Calculated properties

With GGA-PBEsol, we obtain for Al$_{4}$C$_{2}$SSe (I-4, No. 82) (sheared by +5.4% between the [100] and [001] axes) a minimum optical phonon frequency ω$_{min}$ at the Γ point (imaginary modes negative) of 156.8 1/cm.

Calculations on YScCTe (P6$_{3}$mc, No. 186) with PET-MAD-S 1.6 (machine-learned potential) yield a minimum optical phonon frequency ω$_{min}$ at the Γ point (imaginary modes negative) of 80.42 1/cm.

With PET-OMat-S (machine-learned potential), we obtain for GaBNSb (P3m1) a VRH shear modulus G of 57.19 GPa, an aggregate Young's modulus Y (VRH) of 142.9 GPa, a second-order elastic constant C$_{11}$ of 181.7 GPa, a second-order elastic constant C$_{12}$ of 60.88 GPa, a second-order elastic constant C$_{13}$ of 28.93 GPa and a second-order elastic constant C$_{33}$ of 258.6 GPa.

Calculations on CrPb2 (P6222) with DFT-LDA (remark: not the ground state; doubtful: it includes the strain energy of another functional's geometry) yield a heat of formation of 0.71 eV/atom.